Calculated properties

| Crystal | Symmetry | Theory | Remark | E_form [eV atom⁻¹] | measured |
|---|---|---|---|---|---|
| Cr4MnCaSe8 | No. 216 | MACE-MPA-0 (machine-learned potential) | - | -0.69 | - |
| Au2ThRb2Te4 | No. 12 | MS0 | doubtful: it relaxed to a cell whose proportions differ from the given one's by over 8% | -0.97 | - |
| Cu2Si | No. 225 | PET-OMat-S (machine-learned potential) | - | 0.06 | - |
| CdHgZn3S3Te2 | Cm | DFT (r2SCAN) | - | -0.63 | - |
| Hf3NbRu2 | I-4m2 | DFT (PBEsol) | - | -0.39 | - |
| MgHg2PbTe2S2 | No. 5 | PET-MAD-S 1.6 (machine-learned potential) | - | -0.51 | - |
| ordered SnS0.25Se0.75 | No. 166 | DFT (r2SCAN) | - | -0.41 | - |
| Ti2CuAs3 | No. 115 | hybrid DFT (HSE06) | - | -0.63 | - |
| Ga2BaO4 | No. 40 | MACE-MPA-0 (machine-learned potential) | - | -2.37 | - |
| Na4Fr4Te3Se | No. 107 | DFT (PBEsol) | - | -0.99 | - |
| SnPb2SrTe4 | No. 123 | optB88-vdW | - | -0.74 | - |
| Fr2PI3Br2 | No. 8 | PET-MAD-S 1.6 (machine-learned potential) | - | -1.17 | - |
| GaSe | C2/m | vdW-DF2 | - | -0.57 | GaSe (phase not stated): formation enthalpy = -146.4 kJ/mol (298 K) |
| TaScO4 | No. 30 | DFT (r2SCAN) | - | -3.47 | - |
| HfTi2Zn | P4/mmm | DFT (PBEsol) | - | -0.10 | - |
| NbWVO9 | P3m1 | DFT (PBEsol) | doubtful | -2.01 | - |